First-principles data

formula & symmetry & system & theory & remark & result & experiment \\
\hline
tetragonal calcium titanate & - & uniaxial [110] strain of +1.5% & WC & - & calculated smallest direct gap 2.272 eV & unstrained CaTiO3 (orthorhombic perovskite, Pnma): smallest direct gap = 3.5 eV (Gamma-Gamma, approximate) \\
HgInTeI & P3m1, no. 156 & under biaxial strain of -1.6% in the (0001) plane & DD-RSH-CAM & - & calculated smallest direct gap 2.029 eV & - \\
half-Heusler TiNiGe & F-43m, no. 216 & uniaxial [111] strain of +1.6% & hybrid DFT (HSE06) & - & calculated smallest direct gap 1.748 eV; hole mass (harmonic mean over directions) 0.717 m_e; energy relative to the unstrained cell 3.021 meV/atom; uniaxial stress, positive in tension 4.097 GPa & - \\
Mg$_2$CdZnS$_4$ & P3m1, no. 156 & under biaxial strain of +2.4% in the (0001) plane & hybrid DFT (HSE06) & - & calculated smallest direct gap 3.039 eV; hole mass (harmonic mean over directions) 0.759 m_e; energy relative to the unstrained cell 8.356 meV/atom; mean in-plane stress, positive in tension 2.539 GPa & - \\
GeTiO$_4$ & C2, no. 5 & - & DFT-LDA & - & calculated smallest direct gap 4.157 eV & - \\
CsBrF$_6$ (cesium hexafluorobromate) & R-3m, no. 166 & uniaxial [0001] strain of -1.5% & GLLB-SC & - & calculated smallest direct gap 6.186 eV & - \\
tetragonal strontium zirconate & - & external pressure of 3 GPa & DD-r2SCANH & - & calculated smallest direct gap 6.177 eV & - \\
TlMgSbBr6 & P312 & at 2 GPa & v2-sregTM & - & calculated smallest direct gap 2.864 eV & - \\
Ag$_4$Cd$_2$SiGeS$_8$ & Pm, no. 6 & +2% equibiaxial strain in (001), other strain components zero & DFT (r2SCAN) & - & calculated smallest direct gap 1.175 eV & - \\
2H-silicon & - & sheared by +0.75% between the [0001] and [1-100] axes & hybrid DFT (HSE06) & - & calculated smallest direct gap 1.680 eV; hole mass (harmonic mean over directions) 0.260 m_e; energy relative to the unstrained cell 0.191 meV/atom; shear stress 0.405 GPa & unstrained Si (Fd-3m): smallest direct gap = 3.4 eV (300 K); unstrained Si (phase not stated): hole mass = 0.16 m_e (smallest effective mass) \\
C13H10N4O5 & C2 & at 0.5 GPa & HISS & - & calculated smallest direct gap 3.269 eV & - \\
ZrTiSe2H2Br2 & R3m & -1.5% biaxial strain in the (0001) plane & evGW0@PBEsol & - & calculated smallest direct gap 2.937 eV & - \\
SiC & P3m1 & - & DFT (r2SCAN) & - & calculated smallest direct gap 2.994 eV & SiC (cubic, F-43m): smallest direct gap = 6.0 eV (300 K) \\
Al$_2$SiO$_5$ & Pnnm, no. 58 & external pressure of 4 GPa & evGW@r2SCAN & - & calculated smallest direct gap 8.593 eV; median energy of the optical transitions 17.27 eV & Al2SiO5 (andalusite, Pnnm) at ambient pressure: band gap = 9.2 eV (300 K, normal-incidence specular reflectance) \\
BaZnO2 & P3121 & -2.4% biaxial strain in the (10-10) plane & hybrid DFT (HSE06) & - & calculated smallest direct gap 4.053 eV; energy relative to the unstrained cell 8.518 meV/atom; mean in-plane stress, positive in tension -3.271 GPa & - \\
AgGaS$_2$ (silver gallium sulfide) & P-4m2, no. 115 & - & hybrid DFT (HSE06) & - & calculated smallest direct gap 1.841 eV & AgGaS2 (I-42d): band gap = 2.67 eV \\
C$_{14}$H$_4$S$_{12}$ & P-1, no. 2 & external pressure of 6 GPa & r2SCAN+D3(BJ) & doubtful: the cell isn't fully relaxed & calculated smallest direct gap 0.708 eV & - \\
C$_2$H$_6$Zn & P2$_1$/c, no. 14 & - & r2SCAN+D3(BJ) & - & calculated smallest direct gap 4.917 eV & - \\
Pb$_2$YNbO$_6$ & C2/m, no. 12 & +2.4% equibiaxial strain in (001), other strain components zero & TM & - & calculated smallest direct gap 2.251 eV & - \\
Nb$_2$Rh$_2$AlSb & I-42d, no. 122 & - & TPSSh & - & calculated smallest direct gap 0.705 eV & - \\
Pb$_2$AlBiO$_6$ & Fm-3m, no. 225 & in the Ba$_2$AlBiO$_6$ lattice & SCAN0 & - & calculated smallest direct gap 2.346 eV & - \\
C$_{10}$H$_8$N$_2$Te$_2$ & P2$_1$/c, no. 14 & - & MS0 & - & calculated smallest direct gap 2.779 eV & - \\
In2Al4P5Sb & P3m1 & - & DFT (PBEsol) & - & calculated smallest direct gap 0.532 eV & - \\
MoW3Te8 & Imm2 & -1% biaxial strain in the (010) plane & PBE0 & - & calculated smallest direct gap 2.077 eV & - \\